Simulation summary

Within r2SCAN, Ge4AsP3Se4 (space group No. 1) (remark: doubtful: it includes the strain energy of another functional's geometry) is found to have a ΔH_mix relative to GeAsSe (C2/m) and GePSe (C2/m) of 3.280 meV per atom.
Within LDA, Ge2AsPSe2 (space group No. 2) (remark: doubtful: it includes the strain energy of another functional's geometry) is found to have a ΔH_mix relative to GeAsSe (C2/m) and GePSe (C2/m) of 3.981 meV per atom.